Simulation summary

r²SCAN+rVV10 with HSE06 band edges predicts that a Sn-on-Hg antisite in wurtzite-stannite SnHgAg2Se4 (remark: further charges may be stable) has a transition level ε(2+/+) measured from the VBM of 0.33 eV and a transition level ε(2+/+) measured down from the CBM of 0.10 eV. r²SCAN with HSE06 band edges gives a B vacancy defect in Ba2B4Se13 in P2_1/c, No. 14 (site 4e at 0.48 0.73 0.4) (remark: further charges may be stable) a transition level ε(+/0) measured from the VBM of 0.70 eV, a transition level ε(+/0) measured down from the CBM of 1.55 eV, a transition level ε(0/−) measured from the VBM of 1.06 eV, a transition level ε(0/−) measured down from the CBM of 1.19 eV, a transition level ε(−/2−) measured from the VBM of 1.72 eV and a transition level ε(−/2−) measured down from the CBM of 0.53 eV. r²SCAN with HSE06 band edges predicts that a Tm atom occupying a Li lattice site in AlLi3N2 in Ia-3, No. 206 (in the growth that favours it most) (remark: further charges may be stable) has a formation energy with the Fermi level at midgap of 2.73 eV. r²SCAN+rVV10 gives YSeBr in Pmmn a volume per atom of 30.6 Å³/atom. HSE06 hybrid DFT gives a F atom occupying an O lattice site in HfAs8O18 in C2/c, No. 15 (site 8f at 0.2 0.44 0.56) a transition level ε(+/−) measured from the VBM of 2.82 eV and a transition level ε(+/−) measured down from the CBM of 2.32 eV. r²SCAN with HSE06 band edges gives the As self-interstitial in wurtzite GaAs in P6_3mc, No. 186 a transition level ε(+/0) measured from the VBM of 0.37 eV, a transition level ε(+/0) measured down from the CBM of 0.97 eV, a transition level ε(0/−) measured from the VBM of 0.89 eV and a transition level ε(0/−) measured down from the CBM of 0.45 eV. r2SCAN meta-GGA predicts that FeTaP in Pnma, No. 62 has a volume per atom of 12.4 Å³/atom. r²SCAN with HSE06 band edges gives a F atom occupying an O lattice site in CaMg3C4O12 in R32, No. 155 (site 9e at 0.86 0 0.5) an E_ZPL (hole capture, initial charge 0) of 3.81 eV, a reorganisation energy λ for hole capture by a centre of charge 0 of 2.65 eV, a mean phonon energy ħω for hole capture at q = 0 of 76 meV, a lower bound on the Huang–Rhys factor S for hole capture in charge state 0 of 34.6, a classical barrier for nonradiative hole capture in charge state 0 of 0.13 eV and an emission peak energy for radiative hole capture in charge state 0 of 1.16 eV. HSE06 hybrid DFT predicts that F vacancy in K3Zn2F7 in I4/mmm (site 2b at 0 0 0.5) has a transition level ε(+/−) measured from the VBM of 4.93 eV and a transition level ε(+/−) measured down from the CBM of 1.69 eV. r²SCAN with HSE06 band edges predicts that Se on Si's site in Ag2BeSiSe4 in I-4 (in the growth that favours it most) (remark: further charges may be stable) has a charge-state +2 formation energy (EF at the VB maximum) of 1.74 eV, a charge-state 0 formation energy (EF at the VB maximum) of 1.56 eV, a charge-state -1 formation energy (EF at the VB maximum) of 3.06 eV, a charge-state -2 formation energy (EF at the VB maximum) of 4.71 eV, a charge-state -3 formation energy (EF at the VB maximum) of 7.27 eV and a charge-state -4 formation energy (EF at the VB maximum) of 9.70 eV. r²SCAN with HSE06 band edges predicts that a H interstitial defect in Zn8Se7S in F-43m, No. 216 has a transition level ε(+/−) measured from the VBM of 1.72 eV and a transition level ε(+/−) measured down from the CBM of 0.76 eV. r²SCAN with HSE06 band edges predicts that an O vacancy defect in W2Ba3O9 in R-3c, No. 167 (site 18e at 0.85 0 0.25) (remark: further charges may be stable) has an emission linewidth at 300 K for hole capture by the +1 charge state of 0.73 eV.